Simulation summary

PBEsol on r2SCAN geometries run on NiAl (Pm-3m), Os migration by the vacancy mechanism, starting from Os on Al's site and a vacancy of Al, whose lowest pair has Os moved to Ni's site (remark: not checked against measurements; a lower, disordered structure isn't counted) finished: binding energy of the solute–vacancy pair (positive values mean binding) = 0.18 eV
BEEF-vdW + harmonic transition-state theory on rescaled rev-vdW-DF2 geometries and vibrations run on H migration (inward) at PtSi(011) (Si termination), axes b < a < c, the most weakly bound atom of an adsorbed layer of 10.1 H atoms/nm² (8 per cell), with the others left on the surface, from its most stable site on the surface to that up to 2.37 Å deep, no tunneling (remark: not checked against measurements; metastable, as a structure with two adatoms bonded lies lower) finished: decimal logarithm of the rate constant k in reciprocal seconds at 200 °C = -1.5, decimal logarithm of the rate constant k in reciprocal seconds at 300 °C = 1.0, decimal logarithm of the rate constant k in reciprocal seconds at 400 °C = 2.8
B3LYP-D4/C-PCM run on the first transition state in the aqueous cleavage of the Si-H bond of Si(GeH3)3-H (a cluster model of SiGe) by water (helped by NH3), 3 further explicit waters, etchant at 1 mol/L, associative path; at this point: Si-O forms and H transfer finished: internuclear distance of the scissile Si–H bond to the leaving group = 1.484 Å, magnitude of the unstable-mode frequency = 142 cm⁻¹, d(Si–O) of the forming bond = 2.339 Å, angle between the forming bond and the leaving-group bond = 80 deg
r2SCAN run on amorphous Ga-Zn oxide (Ga:Zn = 2:1), Zn atom (bonded to 5 O; 2.66 Å from the defect) at interstitial H (charge -1; as a hydroxyl; nearest metals Ga at 2.4 Å, Zn at 2.7 Å, Ga at 2.7 Å, Ga at 3.0 Å and Zn at 3.1 Å) (remark: not checked against measurements; a learned potential made the glass; metals trap two of the electrons; without the cell's charged background, about 0.2 eV higher per unit of positive charge; with the core hole its sign may differ) finished: Zn 1s BE shift (initial state only) vs. mean Zn BE of the defect-free film = -0.11 eV, initial-state Zn 1s core-level binding energy shift relative to the same atom in the defect-free structure = -0.01 eV